Within rev-vdW-DF2, the decomposition of chemisorbed or physisorbed CH₂NH₂ to surface-bound CH₂NH and H on Ni/Si-terminated NiSi(111) is found to have a length of the breaking N-H bond in the transition state of 1.46 Å, a transition-state imaginary-mode wavenumber with immobile slab atoms, sign dropped of 1217 cm^-1, a net QTAIM charge on the adsorbate in the transition state of -1.21 e and a zero-point vibrational energy correction to the forward reaction barrier of -0.19 eV. the reaction N2H4* + CH3O* → CH3OH* + NH2NH* on N-terminated ε-TaN(10-11) was studied in rev-vdW-DF2, where its length of the breaking N-H bond in the transition state equals 1.31 Å, its hydrogen-oxygen distance in the activated complex (bond being formed) equals 1.25 Å, its transition-state imaginary-mode wavenumber with immobile slab atoms, sign dropped equals 1108 cm^-1, its net QTAIM charge on the adsorbate in the transition state equals -0.63 e and its zero-point vibrational energy correction to the forward reaction barrier equals -0.16 eV. Within rev-vdW-DF2, the decomposition of chemisorbed or physisorbed Hf(NH₃)Cl₂ to surface-bound Hf(NH₂)Cl₂ and H on Hf/N-terminated HfN(100) (remark: the program warned about an electronic state; the barrier may be too low, as DFT didn't follow the whole path) is found to have a length of the breaking N-H bond in the transition state of 1.38 Å, a transition-state imaginary-mode wavenumber with immobile slab atoms, sign dropped of 1286 cm^-1, a net QTAIM charge on the adsorbate in the transition state of -0.42 e and a zero-point vibrational energy correction to the forward reaction barrier of -0.17 eV. the dissociation of adsorbed NHN into adsorbed N₂ and H on Mo/N-terminated β-Mo₂N(001) was studied in rev-vdW-DF2, where its length of the breaking N-H bond in the transition state equals 1.50 Å, its transition-state imaginary-mode wavenumber with immobile slab atoms, sign dropped equals 1148 cm^-1, its net QTAIM charge on the adsorbate in the transition state equals -1.25 e and its zero-point vibrational energy correction to the forward reaction barrier equals -0.17 eV. the reaction NH3* + Cl* → NH2* + HCl* on Si-terminated ZrSi2(021) (axes c < a < b) was studied in rev-vdW-DF2, where its length of the breaking N-H bond in the transition state equals 1.67 Å, its hydrogen-chlorine distance in the activated complex (bond being formed) equals 1.39 Å, its transition-state imaginary-mode wavenumber with immobile slab atoms, sign dropped equals 235 cm^-1, its net QTAIM charge on the adsorbate in the transition state equals -0.78 e and its zero-point vibrational energy correction to the forward reaction barrier equals -0.16 eV. Within rev-vdW-DF2, the loss of one H atom from adsorbed CH₃C(CH₃)NH to the Mo(111) surface, leaving CH₃C(CH₃)N* and H* is found to have a length of the breaking N-H bond in the transition state of 1.36 Å, a transition-state imaginary-mode wavenumber with immobile slab atoms, sign dropped of 1263 cm^-1, a net QTAIM charge on the adsorbate in the transition state of -0.88 e and a zero-point vibrational energy correction to the forward reaction barrier of -0.18 eV. the elementary step hfac* + NH₃* → H(hfac)* + NH₂* over Ru(0001) (Hhfac: hexafluoroacetylacetone (enol), hfac: hexafluoroacetylacetonate) was studied in rev-vdW-DF2, where its length of the breaking N-H bond in the transition state equals 1.89 Å, its oxygen-hydrogen distance in the activated complex (bond being formed) equals 1.01 Å, its transition-state imaginary-mode wavenumber with immobile slab atoms, sign dropped equals 207 cm^-1, its net QTAIM charge on the adsorbate in the transition state equals -1.38 e and its zero-point vibrational energy correction to the forward reaction barrier equals -0.07 eV. the reaction hfac* + NH3* → Hhfac* + NH2* on Ir(111) (Hhfac: hexafluoroacetylacetone (enol), hfac: hexafluoroacetylacetonate) was studied in rev-vdW-DF2, where its length of the breaking N-H bond in the transition state equals 2.14 Å, its oxygen-hydrogen distance in the activated complex (bond being formed) equals 1.01 Å, its transition-state imaginary-mode wavenumber with immobile slab atoms, sign dropped equals 145 cm^-1, its net QTAIM charge on the adsorbate in the transition state equals -0.95 e and its zero-point vibrational energy correction to the forward reaction barrier equals -0.07 eV. Within rev-vdW-DF2, the reaction Ti(N(CH3)2)(NH3)(Cp)* → Ti(N(CH3)2)(NH2)(Cp)* + H* on N/Ti-terminated TiN(100) is found to have a length of the breaking N-H bond in the transition state of 1.32 Å, a transition-state imaginary-mode wavenumber with immobile slab atoms, sign dropped of 1340 cm^-1, a net QTAIM charge on the adsorbate in the transition state of 0.17 e and a zero-point vibrational energy correction to the forward reaction barrier of -0.13 eV. Within rev-vdW-DF2, CH₃NH₂(ads) → CH₃NH(ads) + H(ads) on Si-terminated RhSi(011) (MnP type, axes b < a < c) is found to have a length of the breaking N-H bond in the transition state of 1.50 Å, a transition-state imaginary-mode wavenumber with immobile slab atoms, sign dropped of 1020 cm^-1, a net QTAIM charge on the adsorbate in the transition state of -0.39 e and a zero-point vibrational energy correction to the forward reaction barrier of -0.23 eV. the loss of one H atom from adsorbed NH₃ to the Rh(111) surface, leaving NH₂* and H* was studied in rev-vdW-DF2, where its length of the breaking N-H bond in the transition state equals 1.43 Å, its transition-state imaginary-mode wavenumber with immobile slab atoms, sign dropped equals 1145 cm^-1, its net QTAIM charge on the adsorbate in the transition state equals -0.01 e and its zero-point vibrational energy correction to the forward reaction barrier equals -0.17 eV. Within rev-vdW-DF2, the formation of NH₂* and HCl* from NH₃* and Cl* on Si-terminated MoSi₂(101̄1) (hexagonal phase) (remark: the barrier may be too low, as DFT didn't follow the whole path) is found to have a length of the breaking N-H bond in the transition state of 1.61 Å, a hydrogen-chlorine distance in the activated complex (bond being formed) of 1.39 Å, a transition-state imaginary-mode wavenumber with immobile slab atoms, sign dropped of 44 cm^-1, a net QTAIM charge on the adsorbate in the transition state of -0.76 e and a zero-point vibrational energy correction to the forward reaction barrier of -0.16 eV. CNH₂* → CNH* + H* on C49 TiSi₂(021) (Si-terminated, a < c < b setting) was studied in rev-vdW-DF2, where its length of the breaking N-H bond in the transition state equals 1.56 Å, its transition-state imaginary-mode wavenumber with immobile slab atoms, sign dropped equals 747 cm^-1, its net QTAIM charge on the adsorbate in the transition state equals -1.49 e and its zero-point vibrational energy correction to the forward reaction barrier equals -0.23 eV. Within rev-vdW-DF2, Me-amd* + N₂H₄* → HMe-amd* + NH₂NH* on the Cu(111) surface (HMe-amd: N,N'-dimethylacetamidine, Me-amd: N,N'-dimethylacetamidinate) is found to have a length of the breaking N-H bond in the transition state of 1.36 Å, a nitrogen-hydrogen distance in the activated complex (bond being formed) of 1.24 Å, a transition-state imaginary-mode wavenumber with immobile slab atoms, sign dropped of 880 cm^-1, a net QTAIM charge on the adsorbate in the transition state of -0.43 e and a zero-point vibrational energy correction to the forward reaction barrier of -0.13 eV.